Simulation summary

Within HSE06 on r2SCAN geometries, an extra Co atom in OSG (SiCOH) in which one quarter of the bridges are CH2 (average of the lowest-energy sites of the cells) (remark: not checked against measurements; the glass is a bond-switching model) is found to have a (+1/+2) charge transition level above the VBM of 1.52 eV, a (0/+1) charge transition level above the VBM of 3.46 eV and a (-1/0) charge transition level above the VBM of 4.65 eV. interstitial H in amorphous In-Sn-Zn oxide (In:Sn:Zn = 3:1:2) was studied in HSE06 (relaxed in HSE06) + transition-state theory with r2SCAN prefactors (remark: a learned potential made the glass; the activation energy is too high, to judge by measurements on In-Ga-Zn oxides), where its σEa of the defect diffusion coefficient over samples, charge +1, 100 to 400 °C equals 0.06 eV.